DFT results

Sc2S2Se [Immm], +2% uniaxial strain along [001] by M06 → computed band gap 2.93 eV
orthorhombic ordered CsMg0.5Cd0.5As0.75P0.25 [Fmm2] by hybrid DFT (HSE06) → computed band gap 1.29 eV
monoclinic Ca2Ni2Ga [C2/m] by hybrid DFT (HSE06) → computed band gap 0.00 eV
tetragonal Fe6TlGe [P4/mmm] by HISS (remark: doubtful: it relaxed to a cell whose proportions differ from the given one's by over 8%) → computed band gap 0.00 eV
orthorhombic Al2B3As3Sb2 [Imm2], at a pressure of 16 GPa by HISS → computed band gap 0.00 eV
cubic antiperovskite Ca3NBi, at a pressure of 2 GPa by DFT-PBEsol → computed band gap 0.26 eV
tetragonal CuHg2BS4 [I-4], under uniaxial strain of -0.75% in the [100] direction by hybrid DFT (HSE06) → computed band gap 1.33 eV
rhombohedral ordered Mg0.25Cd0.75Se0.25Te0.75 [R3m] by N12 → computed band gap 0.83 eV